Computed values

Q: What does r2SCAN meta-GGA give for CuInTeS in No. 24 (gap: own, wavelength: 589, thickness: 500)?
A: The computed height of the onset of absorption above the band gap is 0.04 eV, the computed Kane energy of the transition across the least direct gap is 1.57 eV, the refractive index at 589 nm is 3.44 and the birefringence at 589 nm is 0.212.

Task: estimate the r2SCAN+rVV10 result for SrYScTe4 in No. 62.
Answer: formation energy -1.7 eV per atom

Q: What does r2SCAN+U give for GaTiF6 in No. 2?
A: The formation energy is -3.3 eV per atom.

Task: estimate the r2SCAN meta-GGA result for CuIrO4 in Cmmm.
Answer: largest atomic moment 0.67 μB, magnetisation 0.00 T, size of the spin polarisation at Fermi level 0.00 % and lead of parallel spins over the best other order -33 meV per magnetic atom

Task: estimate the r2SCAN meta-GGA result for AgZn2AlTe4 in I-42m.
Answer: lattice thermal conductivity along a at 300 K by the Boltzmann equation in r2SCAN 4.66 W/(m K), lattice thermal conductivity along b at 300 K by the Boltzmann equation in r2SCAN 4.66 W/(m K), lattice thermal conductivity along c at 300 K by the Boltzmann equation in r2SCAN 4.17 W/(m K), free path beyond which half of the heat is carried at 300 K by the Boltzmann equation in r2SCAN 148.3 nm, mean lattice thermal conductivity with one isotope of each element at 300 K by the Boltzmann equation in r2SCAN 4.55 W/(m K) and share of the heat-carrying phonons' scattering that is by four-phonon collisions at 300 K by the Boltzmann equation in r2SCAN 20.0 %

Q: What does Boltzmann equation in PET-OMat, on a structure that the potential relaxed and DFT didn't give for chrysoberyl-type BeCr2O4 (temperature: 300)?
A: The mean width of the phonons, as a share of their frequency, at 300 K by the Boltzmann equation in a learned potential is 0.41 %, the share of the lattice thermal conductivity that is tunnelling between modes at 300 K by the Boltzmann equation in a learned potential is 0.78 %, the share of the heat-carrying phonons' scattering that is by four-phonon collisions at 300 K by the Boltzmann equation in a learned potential is 1.6 % and the free path beyond which half of the heat is carried at 300 K by the Boltzmann equation in a learned potential is 112.7 nm.

Q: What does r2SCAN with independent particles and HSE06's gap, at long wavelengths give for YGaN2 in No. 33?
A: The long-wave birefringence by independent particles is 0.074 and the long-wave refractive index by independent particles is 2.35.

Q: What does r2SCAN meta-GGA give for Lu2Y in No. 166?
A: The bulk modulus is 44 GPa.

Q: What does r2SCAN, with independent particles give for CaNi4Sb2 in No. 140?
A: The film's extinction coefficient k at 365 nm is 2.08 and the film's refractive index n at 365 nm is 2.35.

Measurements on TaON (P21/c) find a band gap of 2.5 eV.
Q: What does DD-r2SCANH with spin-orbit coupling give for beta-TaON in No. 14?
A: The computed band gap is 3.2 eV.

Q: What does r2SCAN+U give for CrP3O9 in Cc?
A: The formation energy is -2.4 eV per atom.

Q: What does an optimally tuned hybrid (PBE-based) give for Ba2Cu2ThS5 in No. 12?
A: The tuned share of exact exchange at short range is 31.2 % and the spread of the Wannier function that it's tuned on is 2.74 Å².

Task: estimate the AMSET without the carriers' screening of phonons (r2SCAN's bands fitted to HSE06's, with spin-orbit coupling) result for ScAlCO in No. 186.
Answer: mobility of electrons at 300 K by AMSET 151 cm²/(V s), peak power factor with electrons at 300 K by AMSET 16.9 μW/(cm K²), Seebeck coefficient with 10¹⁹ electrons per cm³ at 300 K by AMSET -323 μV/K, peak figure of merit with electrons at 300 K for an assumed lattice 0.45, mobility of electrons at 300 K by AMSET along the second-best axis 207 cm²/(V s) and rate at which polar phonons scatter electrons in the pure crystal at 300 K 16.6 per ps

Q: What does r2SCAN meta-GGA give for Ba3Si6O12N2(11-21) in No. 147?
A: The surface energy is 1.0 J/m².

Task: estimate the r2SCAN+rVV10 result for ordered In0.25Al0.75Sb in No. 215.
Answer: volume 30 Å³ per atom

Task: estimate the r2SCAN+U result for Ti2VO5 in No. 15.
Answer: bulk modulus 189 GPa